First-principles data

DFT-HSE06 run on B2S2O9 [C2] finished: calculated least direct gap = 9.37 eV
DFT-r2SCAN run on Gd3O4 [C2/m] finished: calculated least direct gap = 1.15 eV
r2SCAN+U+rVV10 run on YVI5 [Cmcm, No. 63] finished: calculated least direct gap = 2.32 eV
DFT-HSE06 run on Cu2BeO4 [Pnma, No. 62] finished: calculated least direct gap = 2.01 eV
DFT-r2SCAN run on Zn2Sc2O5 [Pnma] finished: calculated least direct gap = 3.10 eV
r2SCAN+rVV10 run on Zn3NiS5 [P21, No. 4] finished: calculated least direct gap = 0.59 eV
r2SCAN+rVV10 run on Mo2SiO7 [C2] finished: calculated least direct gap = 0.17 eV
HSEsol run on NaTi(HF2)F4 [C2/c, No. 15] finished: calculated least direct gap = 6.96 eV, density = 2.09 g/cm³, energy above competing phases = 48 meV/atom